Calculated properties

the [Co(CH₄N₂S)(H₂O)₅]²⁺ complex in water (octahedral, quartet, ligand bound by 1 S; ligand, in any protonation state: thiourea) was studied in B3LYP-D4/C-PCM with no outer waters, where its bond distance R(Co–S) to the ligand equals 2.430 Å, its shortest Co–OH2 bond length equals 2.133 Å and its maximum Co–O distance to coordinated water equals 2.158 Å.